Compound; Symmetry; Case; Functional; Remark; Result; experiment
trigonal SrAg2Se2; P-3m1, #164; -; r2SCAN; -; "mass density 6.166 g/cm3; mean NN distance 2.817 Å; cell length a 4.441 Å; lattice parameter c 7.273 Å; mean bond length between the Se site and its 7 nearest neighbours 2.907 Å"; -
tetragonal Bi2O2Te; I4/mmm, #139; (001) biaxial strain, ε = -0.8%; r2SCAN; -; lowest Γ-point phonon frequency excluding acoustic modes (imaginary reported as negative) 36.27 cm-1; -
KLiMgS2; I-4m2; -; TM; -; CBM effective mass 0.31 mₑ; -
orthorhombic Pd9AlIn2; Immm, #71; -; PBEsol; without LO-TO splitting; top zone-centre optical mode 252 cm-1; -
tetragonal Zn3SeTe2; I-4m2, #119; -; PBEsol+D3; -; V/N 25 A^3/atom; -
Sm2Rh6BC; Fm-3m; -; PET-OMat-S (machine-learned potential); -; V/N 15 A^3/atom; -
Sc2S3; C2/m; -0.75% uniaxial strain along [010]; HSE06; -; calculated band gap 2.0 eV; unstrained Sc2S3 (Fddd): band gap 2.8 eV
SrHgAsH; P3m1; -; PBEsol; doubtful; "one-third of the trace of the high-frequency dielectric tensor 15.10; n∞ (orientational average) 3.885"; -
hexagonal LaCu2Sn3; P6/mmm, #191; using the LaCu2Ga3 cell parameters; PBEsol; -; "mean NN distance 2.647 Å; mean bond length between the Sn site and its 8 nearest neighbours 2.619 Å"; -
B3 BeSe; -; P = 10 GPa; SOGGA11; -; V/N 15 A^3/atom; -
trigonal La4Sc2O9; P-3m1, #164; -; PBEsol; -; CBM effective mass 1.91 mₑ; -
rhombohedral SrClBr; R-3m, #166; (11-20) biaxial strain, ε = +0.5%; r2SCAN; -; "lowest Γ-point phonon frequency excluding acoustic modes (imaginary reported as negative) 60.19 cm-1; one-third of the trace of the high-frequency dielectric tensor 2.924; n∞ (orientational average) 1.710"; -